DFT results

We ran DD-RSH-CAM on interstitial Cl (Cl_i) in rutile MgF2 (remark: the guest may have taken a host atom's site) and found that its nearest-neighbour Cl–F distance, charge state +3 is 1.55 Å and its nearest-neighbour Cl–F distance, charge state +2 is 1.71 Å.

When interstitial Cl (Cl_i) in α-AlF3 (space group R-3c) is calculated with HSE06 hybrid DFT, the nearest-neighbour Cl–F distance, charge state +1 is 1.85 Å and the nearest-neighbour Cl–F distance, charge state 0 is 2.26 Å.